formula	system	theory	remark	calculated ε̄ − EV of the second-lowest in-gap impurity band [eV]	calculated second-lowest in-gap impurity band bottom above the VBM [eV]	calculated top of the second-lowest impurity band in the gap above the valence band edge [eV]	filling of the second-lowest dopant-induced band in the gap [%]	P weight of the second-lowest in-gap impurity band [%]	fraction on the neighbours of P of the second-lowest impurity band in the gap [%]
β-Ga2O3:P (C2/m) with [P] = 3.2×10²¹ cm⁻³ (8.33% of the Ga sites)	periodic array of neutral dopants, site beside 4 O, at the undoped r2SCAN lattice, site symmetry m, no spin-orbit coupling	TASK on r2SCAN geometries	not checked against measurements; another form is close in energy, and other methods may prefer it	2.10	1.80	2.29	100	33	26